Computed values

Ca6Sc2Cu5Au3 (I4mm) by WC (remark: doubtful: it includes the strain energy of another functional's geometry) → energy relative to the composition-weighted average of Ca3ScAu4 and Ca3ScCu4 in their P4/mmm forms 0.210 meV atom⁻¹